tetragonal perovskite NbSrO3 (I4/mcm), in the SrRuO3 lattice
functional: DFT (PBE)
density of states within about 0.2 eV of the Fermi level: 0.249 states/eV per atom

tetragonal Ti2YLaO6 (P4/mmm)
functional: DFT (r2SCAN)
density of states within about 0.2 eV of the Fermi level: 0.411 states/eV per atom